r2SCAN+rVV10 run on Ca3PbBr6Cl2 [C2/m] finished: hole effective mass at 4° from the a axis = 0.74 m₀, mh* along b = 4.0 m₀, hole mass 4° off the ab-plane normal = 6.7 m₀
r2SCAN+rVV10 run on MnSn₄Se₅ [I4] finished: Mn 3d PDOS per atom integrated over occupied states = 5.3, barycentre of the filled part of the Mn 3d band referenced to the valence band edge Ev = -3.53 eV, Sn 5s PDOS per atom integrated over occupied states = 1.9, barycentre of the filled part of the Sn 5s band referenced to the valence band edge Ev = -6.13 eV, Sn 5p PDOS per atom integrated over occupied states = 1.7, Se 4p PDOS per atom integrated over occupied states = 4.6
r2SCAN+U run on CaPaMo₂O₈ [I4̄] finished: electron effective mass = 6.30 m₀
DFT (r2SCAN) run on Mg₃Ir [Pnma] finished: Re(ε) at 633 nm = -5.3, imaginary relative permittivity (2nk) at 633 nm = 19